Computed values

| formula | system | functional | remark | average length of the stretching bonds [angstrom] |
|---|---|---|---|---|
| amorphous SiO2 slab bearing 4.1 OH per square nanometer of surface | band of the Si-O stretch of OH bonded to Si (mixed with the bend of OH bonded to Si; motion of the slab's own bonds; one mode per cell) at the reacting site after the step O-H* + (O)2MoCl3* → (O)3MoCl2* + HCl (earlier: MoCl5 binds at O-H and loses Cl as HCl, then the grafted group loses Cl as HCl to another O-H), A_cell = 1.5 nm² | rev-vdW-DF2 | one small patch, and a learned potential made the glass; the product may have lower forms | 1.625 |
| β-Si3N4(0001) with OH and NH coverages of 6.0 and 6.0 nm⁻² | band of the Si-O stretch of OH bonded to Si (mixed with the antisymmetric Si-N stretch of NH bonded to two Si; one mode per cell) at the reacting site after the step O-H* + HfCl4 → O-HfCl3* + HCl, A_cell = 1.5 nm² | HSE06-D3(BJ) | the product may have lower forms | 1.631 |